Simulation summary

Compound  System  Theory  Remark  Asymptotic reaction energy (separated reactants to separated products) [eV]
SiO2/Si(001) interface (model 2)  Si dangling bond (backed by three Si, a model of the Pb1 centre) near the interface, 1.1 Å into the Si from interface 2, total charge 0, reaction: Si• + H2 → Si-H + H  r2SCAN+rVV10  one path at one site in one model; the same calculation in HSE06 missed its lab check  1.32
a Ge dangling bond (backed by two Ge and one O) near the interface of HfO2 on Ge(001)  0.4 Å into the Ge from interface 2, the lower (001) face of Ge against HfO2, total charge 0, reaction: Ge-H + HF → Ge-F + H2  HSE06  one path at one site in one model; an end point may not be fully relaxed; may include a change elsewhere in the stack; not checked against measurements  0.10
Si₂Ge≡Si• centre near the HfO2/SiO2/Si0.75Ge0.25(001) interface, Si0.75Ge0.25 pseudomorphically strained to Si  0.4 Å into the Si0.75Ge0.25 from interface 1, the upper (001) face of Si0.75Ge0.25 against SiO2, total charge 0, reaction: Si• + HF → Si-F + H  HSE06  one path at one site in one model; not checked against measurements  0.26
a Si dangling bond (backed by three C) near the interface of SiO2 on 4H-SiC(11-20)  0.8 Å into the 4H-SiC from interface 2, total charge 0, reaction: Si• + H2 → Si-H + H  r2SCAN  one path at one site in one model; the same calculation in HSE06 missed its lab check  0.98